Calculated properties

| formula | symmetry | method | remark | energy of formation [eV per atom] | experimental value |
|---|---|---|---|---|---|
| ZrAuIn | P63mc | DFT-LDA | doubtful: it includes the strain energy of another functional's geometry | -0.5 | - |
| In2GaNSb2 | P3m1, #156 | MACE-MPA-0 (machine-learned potential) | - | 0.2 | - |
| Sr2RuCuO6 | I4/m, #87 | MACE-MPA-0 (machine-learned potential) | - | -1.8 | - |
| Ba2GaSe | Cmcm, #63 | GGA-PBEsol | - | -1.2 | - |
| Ru5Ir3AgCu | P3m1 | HSE | doubtful | 0.2 | - |
| Ta3MoW4B4 | Amm2 | PET-OMat-S (machine-learned potential) | - | -0.4 | - |
| Ba4SnTe3S12 | Pm | PET-OMat-S (machine-learned potential) | - | -0.9 | - |
| SnGe4STe2Se2 | Pm, #6 | r²SCAN | doubtful: it includes the strain energy of another functional's geometry | -0.1 | - |
| Pd2Si | Fm-3m, #225 | r²SCAN | - | -0.6 | Pd2Si (P-62m): formation enthalpy = -240 kJ/mol (298 K) |
| Y3PtIn3Sn2 | P-62m | r²SCAN+D3(BJ)-ATM | - | -0.8 | - |
| TaTi2Si3 | P2/m, #10 | PET-OMAD-S (machine-learned potential) | - | -0.5 | - |
| Ta2Re5 | C2/m, #12 | BEEF-vdW | doubtful: it includes the strain energy of another functional's geometry | -0.1 | - |
| Ni7GaP2 | I4/mmm | r²SCAN+rVV10 | - | -0.5 | - |
| Y3Ag2In | P4/mmm, #123 | r²SCAN | - | -0.4 | - |
| TaSn2 | Fddd, #70 | r²SCAN+SOC | doubtful: it includes the strain energy of another functional's geometry | 0.0 | - |
| RhAg6Au2 | Immm, #71 | GGA-PBEsol | - | 0.0 | - |
| KAcCl4 | P4/mmm, #123 | PET-OMat-S (machine-learned potential) | - | -2.5 | - |
| Be2SeTe | I-42d | GGA-PBEsol | - | -0.6 | - |
| ZnHg3S2TeSe | Imm2, #44 | N12 | - | -0.2 | - |
| Zn4SnPbTe8 | Amm2, #38 | BEEF-vdW | doubtful: it includes the strain energy of another functional's geometry | -0.3 | - |
| Co6Cu2AgAl6 | Fmmm, #69 | MACE-MPA-0 (machine-learned potential) | doubtful: it relaxed to a cell whose proportions differ from the given one's by over 8% | -0.2 | - |
| MgHgSi2As4 | Ama2 | GGA-PBEsol | - | -0.1 | - |
| Ca3FeO4 | Pm-3m, #221 | rSCAN | doubtful: it includes the strain energy of another functional's geometry | -2.7 | - |
| IrRhGa8Al2 | I422, #97 | HSE | - | -0.4 | - |